Computed values

| formula | symmetry | functional | mean electron mass [electron masses] |
|---|---|---|---|
| orthorhombic SOF9As | No. 62 | r2SCAN+rVV10 | 1.00 |
| Rb2KTlI4 | P2/m | r2SCAN+rVV10 | 0.58 |
| tetragonal PaBaCsS4 | No. 107 | r2SCAN+rVV10 | 3.20 |
| cubic Fe3Mg4Ca4H22 | No. 215 | r²SCAN | 0.94 |
| Na2MgHfSe4 | P2/m | r²SCAN | 0.55 |
| orthorhombic PuCuKS3 | No. 63 | r²SCAN | 7.40 |
| tetragonal Zn4CsP3 | No. 123 | r²SCAN | 0.25 |
| orthorhombic Dy2SrO4 | No. 62 | r²SCAN | 0.78 |